a test of r2SCAN+U's magnetic order (no splitting calculated) predicts that V5MoO12 (I41md, tetragonal) (remark: not an altermagnet) has an average altermagnetic spin splitting (HSE06) of 0.000 eV.